Calculated properties

| compound | symmetry | functional | net moment [μB per atom] |
|---|---|---|---|
| Fe2Cr4O15 | C2 | r2SCAN+U+rVV10 | 0.0 |
| orthorhombic ZnTeO₄ | #60 | r2SCAN+rVV10 | 0.0 |
| tetragonal Tl₂La₂Ti₃O₁₀ | #139 | r2SCAN+U+rVV10 | 0.0 |
| rhombohedral Mg₂Ni₃Cu | #166 | r2SCAN meta-GGA | 0.0 |